DFT results

rutile TiO2 with 2 Al for Ti and 1 O vacancy in 16 formula units, lowest arrangement found, (101) film clamped to the lattice of IrO2, space group Cm, the ideal rutile cell's axes | r2SCAN+rVV10 (remark: this method missed its lab check; the rutile cell can't hold a distortion that may lower it; functionals give different space groups; for one orientation of the dopants; the cell is polar, so this may be a frozen ferroelectric's response; r2SCAN+rVV10 missed a lab check of how strain shifts anatase's soft mode; undoped rutile TiO2 comes out much too soft) | a-axis soft-mode frequency: 85 cm-1 | soft phonon frequency for polarization along b: 85 cm-1 | soft-mode frequency (E ∥ c): 43 cm-1 | proportion of the ionic dielectric response along a arising from the soft phonon: 0.43 | Δε_soft/ε_ion along b: 0.36 | soft-mode dielectric strength normalised to the sum over all polar phonons (E ∥ c): 0.75
clean (110) face of GeO2 in the tetragonal rutile structure, etch step HBr(g) → Br (on 1 Ge) + H (on 1 O) (HBr splitting its H-Br bond, starting over Ge and O), A_cell = 1.07 nm² | r2SCAN+rVV10 (remark: sensitive to the slab's thickness) | highest occupied level of the slab relative to the vacuum level before reaction: -8.28 eV | lowest unoccupied level of the slab relative to the vacuum level before reaction: -6.02 eV | change in outward dipole moment per cell from the initial surface to the adsorbed products: 0.09 e Å